Computed values

Q: What does RPBE//rev-vdW-DF2 give for MoF2 adsorbed on Mo(110) precovered with 3.6 F per nm² (1.12 nm² cell) (remark: the same calculation in rev-vdW-DF2 missed its lab check on clean surfaces)?
A: The formation energy referenced to solid Mo and gas-phase HF and H2 is -1.46 eV and the adsorption energy difference from the bare surface (positive if weaker) is -0.04 eV.

Task: estimate the RPBE//rev-vdW-DF2 result for adsorbed SiF2CH3 on Co/Si-terminated CoSi(100) (remark: the same calculation in rev-vdW-DF2 missed its lab check).
Answer: formation energy relative to CH4(g), SiH4(g), HF(g) and H2(g) -2.43 eV

Q: What does DFT (r2SCAN) give for nitrogen substituting for oxygen in amorphous indium gallium oxide with In:Ga = 3:1 (at an O site originally bonded to Ga at 2.01 Å, In at 2.07 Å, In at 2.08 Å, In at 2.28 Å, Fermi level at the conduction band minimum, against ½N2 and ½O2) (remark: a learned potential made the glass; not checked against measurements, and a related check on crystals missed; a single hole may be bound too weakly; one site in one model)?
A: The energy of formation for charge state 0 is 4.83 eV.

Task: estimate the r²SCAN+rVV10//rev-vdW-DF2 result for CH3CHCHC adsorbed on the (10-12) facet of NbSi2 with Si as the terminating layer (remark: the same calculation in rev-vdW-DF2 missed its lab check).
Answer: energy of formation from CH4(g) and H2(g) 3.44 eV

Q: What does HISS give for nitrogen substituting for oxygen in amorphous indium gallium oxide with In:Ga = 1:1 (at an O site originally bonded to Ga at 1.82 Å, In at 2.03 Å, Ga at 2.11 Å, Fermi level at the conduction band minimum, against ½N2 and ½O2) (remark: a learned potential made the glass; not checked against measurements, and a related check on crystals missed; one site in one model)?
A: The energy of formation for charge state +1 is 5.71 eV.

Q: What does RPBE//rev-vdW-DF2 give for Al(C2H5)3Cl adsorbed on the (100) facet of RuAl with Al as the terminating layer (remark: the same calculation in rev-vdW-DF2 missed its lab check; a pose with a barely broken bond is lower; some starts fell apart, so it may be short-lived)?
A: The energy of formation from Al(s), CH4(g), HCl(g) and H2(g) is 3.01 eV.

Task: estimate the RPBE//rev-vdW-DF2 result for H* on Rh(111) with 4.0 pre-adsorbed NH* per nm² (1.01 nm² cell) (remark: the same calculation in rev-vdW-DF2 missed its lab check on clean surfaces).
Answer: E_f [reference species: H2(g)] -0.31 eV and adsorption energy difference from the bare surface (positive if weaker) 0.06 eV

Task: estimate the RPBE//rev-vdW-DF2 result for SiF3 adsorbed on Ni/Si-terminated NiSi(111) (remark: the same calculation in rev-vdW-DF2 missed its lab check).
Answer: formation energy relative to HF(g), SiH4(g) and H2(g) -3.92 eV

Task: estimate the RPBE//rev-vdW-DF2 result for Si(CH3)2 adsorbed on the Ru(0001) surface (remark: the same calculation in rev-vdW-DF2 missed its lab check).
Answer: formation energy relative to CH4(g), SiH4(g) and H2(g) 0.01 eV

Task: estimate the r²SCAN+rVV10//rev-vdW-DF2 result for adsorbed HCO on Al/Co-terminated CoAl(110) (remark: the same calculation in rev-vdW-DF2 missed its lab check; the slab's lower magnetic state isn't used).
Answer: formation energy relative to CH4(g), H2O(g) and H2(g) 0.87 eV

Q: What does hybrid DFT (HSE06) give for nitrogen substituting for oxygen in amorphous indium zinc oxide with In:Zn = 1:3 (at an O site originally bonded to Zn at 1.95 Å, Zn at 1.98 Å, Zn at 2.01 Å, In at 2.22 Å, Fermi level at the conduction band minimum, against ½N2 and ½O2) (remark: a learned potential made the glass; not checked against measurements, and a related check on crystals missed; one site in one model)?
A: The energy of formation for charge state +1 is 5.73 eV and the energy of formation for charge state -1 is 3.66 eV.

Q: What does DFT (r2SCAN) give for chlorine substituting for oxygen in amorphous indium zinc oxide with In:Zn = 1:1 (mean over sites, Fermi level at the conduction band minimum, against ½Cl2 and ½O2) (remark: a learned potential made the glass; not checked against measurements; the sites that gave a value needn't be typical; some sites trap no further electrons; some of its traps are shallow in r2SCAN, and may ionise in a larger cell)?
A: The energy of formation for charge state -1 is 3.42 eV.

Q: What does hybrid DFT (HSE06) give for Cl on O's site in amorphous Ga-Zn oxide (Ga:Zn = 1:1) (at an O site originally bonded to Ga at 1.92 Å, Ga at 1.96 Å, Zn at 2.00 Å, Zn at 2.21 Å, Fermi level at the conduction band minimum, against ½Cl2 and ½O2) (remark: a learned potential made the glass; not checked against measurements; one site in one model; the ion has left its site, so it's more like an interstitial near a neutral vacancy; includes a lasting rearrangement of the glass)?
A: The energy of formation for charge state -1 is 2.36 eV.

Q: What does HISS give for fluorine substituting for oxygen in amorphous gallium zinc oxide with Ga:Zn = 2:1 (at an O site originally bonded to Ga at 1.84 Å, Ga at 1.86 Å, Ga at 1.87 Å, Fermi level at the conduction band minimum, against ½F2 and ½O2) (remark: a learned potential made the glass; not checked against measurements; one site in one model)?
A: The energy of formation for charge state +1 is 1.06 eV.

Q: What does r²SCAN+rVV10//rev-vdW-DF2 give for Ir(CH3C(O)CHC(CH2)O)(acac)2 adsorbed on Al/Ir-terminated IrAl(110) (acac: acetylacetonate) (remark: the same calculation in rev-vdW-DF2 missed its lab check)?
A: The energy of formation from Ir(s), CH4(g), H2O(g) and H2(g) is 16.35 eV.

Task: estimate the optB88-vdW//rev-vdW-DF2 result for Ti(N(CH3)2)3Cp adsorbed on Si-terminated C54-TiSi2(111) (remark: the same calculation in rev-vdW-DF2 missed its lab check).
Answer: formation energy relative to gas-phase Ti(N(CH3)2)3Cp -1.38 eV and energy of formation from Ti(s), CH4(g), NH3(g) and H2(g) 7.67 eV